DFT results

r²SCAN+rVV10 predicts that LiTaCl6 in P-31m has a tantalum 5d occupation number per atom of 3.3, a chlorine 3p occupation number per atom of 5.4 and an occupied Cl 3p band centre relative to the VBM of -1.71 eV.
DFT-r2SCAN gives W3CoB3 in No. 63 a formation energy from the elements of -0.42 eV atom⁻¹.